compound	symmetry	theory	result
Eu4Ir	I41/amd	DFT (PBEsol)	spin-resolved plasma frequency (majority channel) 1.1 eV; density of states at the Fermi energy in the majority spin channel 0.87 per eV per atom; e–ph coupling parameter λ$_{maj}$ of majority-spin electrons 0.29; electron–phonon transport coupling constant λ$_{tr}$ for majority-spin carriers 0.30; spin-resolved plasma frequency (minority channel) 1.4 eV; minority-spin DOS at E$_F$ 0.22 per eV per atom
D023 hafnium trialuminide	-	DFT (r2SCAN)	unscreened plasma frequency 4.7 eV; root-mean-square Fermi velocity 0.73 ×10⁶ m/s; Fermi-level density of states g(E$_F$) summed over spin 0.26 per eV per atom; electron–phonon coupling constant λ 0.23; transport e-ph coupling strength (λ$_{tr}$) 0.23; phonon energy at which the cumulative transport electron-phonon coupling reaches half its total 26 meV
CsCl-type CaHg	-	DFT (r2SCAN)	unscreened plasma frequency 6.7 eV; root-mean-square Fermi velocity 0.92 ×10⁶ m/s; Fermi-level density of states g(E$_F$) summed over spin 0.53 per eV per atom; electron–phonon coupling constant λ 0.38; transport e-ph coupling strength (λ$_{tr}$) 0.42; phonon energy at which the cumulative transport electron-phonon coupling reaches half its total 6.0 meV
DyNi4B	P6/mmm	DFT (r2SCAN)	ħω_p,a 2.9 eV; plasma energy along the c axis 4.9 eV
YCuGe	#194	DFT (r2SCAN)	unscreened plasma frequency 2.6 eV; root-mean-square Fermi velocity 0.37 ×10⁶ m/s; Fermi-level density of states g(E$_F$) summed over spin 0.37 per eV per atom; electron–phonon coupling constant λ 0.34; transport e-ph coupling strength (λ$_{tr}$) 0.36; phonon energy at which the cumulative transport electron-phonon coupling reaches half its total 15 meV
NiIrZn2	P4/mmm	DFT (r2SCAN)	unscreened plasma frequency 5.6 eV; root-mean-square Fermi velocity 0.73 ×10⁶ m/s; Fermi-level density of states g(E$_F$) summed over spin 0.28 per eV per atom; electron–phonon coupling constant λ 0.11; transport e-ph coupling strength (λ$_{tr}$) 0.13; phonon energy at which the cumulative transport electron-phonon coupling reaches half its total 12 meV
NiPtSi2	P21/m	PBEsol + SOC	unscreened plasma frequency 4.5 eV; root-mean-square Fermi velocity 0.50 ×10⁶ m/s; Fermi-level density of states g(E$_F$) summed over spin 0.42 per eV per atom; electron–phonon coupling constant λ 0.39; transport e-ph coupling strength (λ$_{tr}$) 0.45; phonon energy at which the cumulative transport electron-phonon coupling reaches half its total 17 meV
Ca$_2$Cu	#62	DFT (r2SCAN)	ħω_p,a 3.3 eV; ħω_p,b 3.6 eV; plasma energy along the c axis 3.5 eV